AlGaZn2Ca in I-4m2, (100) surface plane, thickness t = 10.1 Å | HSE06 hybrid DFT (remark: doubtful) | electronic density of states near the Fermi level (within about 0.2 eV): 0.328 states/eV per atom
HfTa2SnSe8 in P2/m, sheet, 1 layer | r2SCAN+D3(BJ) | heat of formation: -0.8 eV per atom
GaInHf4N2 in P-6m2, (11-20) surface plane, thickness t = 8.0 Å | MS-B86bl (remark: doubtful) | electronic density of states near the Fermi level (within about 0.2 eV): 0.522 states/eV per atom
HfPt2S6 in R-3, sheet, 3 layers | r2SCAN+D3(BJ) | direction-averaged hole mass mh (harmonic mean): 0.854 mₑ
Mo2Nb2CN3 in P2/m, (110) surface plane, thickness t = 7.6 Å | HSE06 hybrid DFT | calculated Eg: 0.0 eV
InAg3 in Pmmn, (001) surface plane, thickness t = 10.2 Å | PET-MAD-S 1.6 (machine-learned potential) | γ_surf: 0.8 J/m²
Ta2Mo2SSe7 in Pm, Bi substituting for Se (site 4 of 7), 1 in 14 | optB88-vdW | electronic density of states near the Fermi level (within about 0.4 eV): 0.516 states/eV per atom
Ga4Pd3PtSr2 in P-4m2, neutral vacant Pd site (Va_Pd) (4-fold site), 30 atoms per supercell | AM05 | electronic density of states near the Fermi level (within about 0.4 eV): 0.494 states/eV per atom
ZnHgO2 in R-3m, (11-20) surface plane, thickness t = 6.4 Å | r2SCAN meta-GGA | valence band maximum below the vacuum level: 5.9 eV
IrFe4, (110) surface slab, ~9 Å thick ({310} of the parent cubic lattice), outermost Fe replaced by Ru | DFT (PBEsol) | electronic density of states near the Fermi level (within about 0.2 eV): 1.218 states/eV per atom | spin polarization near the Fermi level: -15.55 % | maximum spin magnetic moment on a single atom: 2.664 μB
boron monoselenide in R3m, two-dimensional crystal, 1-layer slab | rVV10 | heat of formation: -0.1 eV per atom
CaCs2Cl2I2 in I4/mmm, (100) surface plane, thickness t = 13.5 Å | PET-OMat-S (machine-learned potential) | γ_surf: 0.2 J/m²
Bi2Ca3Sb in P-31m, neutral Ca on the Sb site (Ca_Sb), 36 atoms per supercell | HSE06 hybrid DFT | calculated ε(lowest unoccupied) − ε(highest occupied): 0.000 eV
AuLaS2 in Pmma, (001) surface plane, thickness t = 5.8 Å | HSE06 hybrid DFT | mean NN distance: 2.510 Å | extent of the slab's atomic coordinates along the surface normal: 3.656 Å | shortest interatomic contact: 2.358 Å
Ni3Pd in R-3m, (11-20) surface plane, thickness t = 3.9 Å | LDA+SOC | calculated Eg: 0.0 eV
CoFeMn2 in I-4m2, (100) surface plane, thickness t = 5.2 Å | DFT (PBEsol) (remark: doubtful) | mean NN distance: 2.387 Å | extent of the slab's atomic coordinates along the surface normal: 3.770 Å | shortest interatomic contact: 2.365 Å
Cs2InCl5 in I4mm | SG4 | heat of formation: -1.6 eV per atom
AlAu in Pnma | r2SCAN meta-GGA | electronic density of states near the Fermi level (within about 0.4 eV): 0.225 states/eV per atom
Sn3ZrS8 in Cm | MS-B86bl | calculated Eg: 1.4 eV
strontium nitride hydride in P-3m1 | MACE-MPA-0 (machine-learned potential) | volume: 21 Å³ per atom
YPd3AuB in P6/mmm, Ca substituting for Y (18-fold site), 1 in 6 | r2SCAN meta-GGA | lattice parameter a: 5.461 Å | c: 7.580 Å | mean distance between the dopant and its 18 nearest neighbours: 3.126 Å | relative change in volume per atom: 0.041 %
pentatantalum trisilicide in Fmmm, Si-site Cd (Cd_Si) (10-fold site), 1 in every 12 substituted | r2SCAN meta-GGA | electronic density of states near the Fermi level (within about 0.4 eV): 0.299 states/eV per atom
Zn2BaSb2 in P-3m1, (11-20) surface plane, thickness t = 6.8 Å | optB88-vdW (remark: doubtful: it includes the strain energy of another functional's geometry) | γ_surf: 0.6 J/m²
D022 titanium trialuminide, Ti-site Au (Au_Ti), 1 in every 9 substituted | DFT-LDA | electronic density of states near the Fermi level (within about 0.4 eV): 0.460 states/eV per atom